First-principles data

We ran mBEEF on TiTeSe$_{2}$ in Pm (+1.2% [100] uniaxial strain) and found that its computed band gap E$_{g}$ is 0.0 eV.

When Mo$_2$PtReSe$_8$ in P2/m, #10 is calculated with r2SCAN+rVV10, the mass per unit volume is 7.926 g/cm3, the average nearest-neighbor distance ⟨d$_{NN}$⟩ is 2.529 angstrom, the cell parameter a is 6.208 angstrom, the b-axis length is 3.435 angstrom, the lattice constant c is 11.84 angstrom and the conventional unit-cell parameter β is 91.13 °.

When InNi$_{2}$ in Pnma is calculated with optPBE-vdW, the computed band gap E$_{g}$ is 0.0 eV.

We ran r²SCAN on Bi$_{2}$FeO$_{6}$ in Pnnm (at a pressure of 10 GPa) and found that its magnetic moment per atom is 0.1 μB per atom.